DFT results

When the (1 0 0) facet of CsKLiBiO3 (P2_1/m) is calculated with r2SCAN meta-GGA, the ionization potential is 3.91 eV.

We ran r2SCAN meta-GGA on the (10-11) facet of BaNiO3 (R-3m) (no spin) and found that its ionization potential is 4.12 eV.

We ran GGA-PBEsol on the (10-10) facet of FeAl3N4 (P6_3mc) and found that its ionization potential is 5.06 eV.

We ran r2SCAN meta-GGA on the (1 0 0) facet of PbMoO4 (I4_1/amd) and found that its ionization potential is 7.42 eV.

We ran r2SCAN meta-GGA on the (1 0 0) facet of K2Be2Si3O9 (P2_1/c) and found that its ionization potential is 5.82 eV.

When the (0 0 1) facet of LiCu5Ta2Te8 (P-4m2) is calculated with r2SCAN meta-GGA, the ionization potential is 4.78 eV.

We ran r2SCAN meta-GGA on the (0 0 1) facet of stannite Cu2ZnSiS4 and found that its ionization potential is 4.91 eV.

We ran r2SCAN meta-GGA on the (0001) facet of Ag6TeO12 (R-3) and found that its ionization potential is 7.24 eV.

We ran r2SCAN meta-GGA on the (0 0 1) facet of K2Hf3O6(O2) (P2_1/m) and found that its ionization potential is 3.20 eV.

When the (1 0 0) facet of LiSrAgSiS4 (I-4) is calculated with r2SCAN+rVV10, the ionization potential is 5.88 eV.

We ran r2SCAN+rVV10 on the (1 0 0) facet of InSbS (C2/m) and found that its ionization potential is 5.38 eV.

We ran r2SCAN meta-GGA on the (1 0 0) facet of Ga4GeSe4 (Pa-3) and found that its ionization potential is 5.59 eV.

We ran r2SCAN meta-GGA on the (201) surface of Sc4SnS8 (C2/m) and found that its ionization potential is 6.61 eV.

We ran r2SCAN meta-GGA on the (2 1 0) facet of ScSbS3 (Pna2_1) and found that its ionization potential is 5.78 eV.

We ran r2SCAN+rVV10 on the (110) surface of HfSn2S4 (Pbam) and found that its ionization potential is 5.40 eV.

When the (21-34) surface of Y3ScO6 (R-3) is calculated with r2SCAN meta-GGA, the ionization potential is 4.79 eV.

We ran r2SCAN+rVV10 on the (10-2) surface of RhTe3 (P21/c) and found that its ionization potential is 4.90 eV.

Experimentally, MoO3 (Pnma) has an ionisation energy of 9.5 eV. When the (0 0 1) facet of MoO3 (Pbcn) is calculated with r2SCAN meta-GGA, the ionization potential is 8.02 eV.

We ran r2SCAN meta-GGA on the (1 0 0) facet of Li2Ti4O9 (P2_1/m) and found that its ionization potential is 6.97 eV.

We ran r2SCAN meta-GGA on the (1 0 3) facet of La2O2Te (I4/mmm) and found that its ionization potential is 3.63 eV.

When the (0 4 1) facet of CaIrO3-type Al2O3 (Cmcm) is calculated with r2SCAN meta-GGA, the ionization potential is 6.66 eV.

We ran r2SCAN+rVV10 on the (0001) surface of GeSiBr (P-3m1) and found that its ionization potential is 5.37 eV.

We ran r2SCAN+rVV10 on the (001) surface of NaZn2Cr2O10H3 (C2/m) (no spin) and found that its ionization potential is 7.05 eV.

When the (1 1 1) facet of Ba2Sn (Fm-3m) is calculated with r2SCAN meta-GGA, the ionization potential is 2.18 eV.

We ran r2SCAN meta-GGA on the (1 0 0) facet of o-Zr3N4 and found that its ionization potential is 5.69 eV.

When the (1 0 0) facet of ZnIn4ON4 (Cmc2_1) is calculated with r2SCAN+rVV10, the ionization potential is 5.55 eV.

We ran r2SCAN meta-GGA on the (112) surface of CoPN2 (Fdd2) and found that its ionization potential is 4.83 eV.

We ran r2SCAN meta-GGA on the (0 1 0) facet of SnGe7B24 (Cm) and found that its ionization potential is 4.93 eV.

We ran r2SCAN meta-GGA on the (0 0 1) facet of YBiTe3 (Fddd) and found that its ionization potential is 5.26 eV.

We ran r2SCAN meta-GGA on the (1 0 1) facet of ZnAlSiN3 (P2_1) and found that its ionization potential is 5.54 eV.

We ran r2SCAN meta-GGA on the (0 1 0) facet of Hg2MoO4 (C2/c) and found that its ionization potential is 7.05 eV.

When the (021) surface of LaBiO4 (C2/c) is calculated with r2SCAN meta-GGA, the ionization potential is 5.75 eV.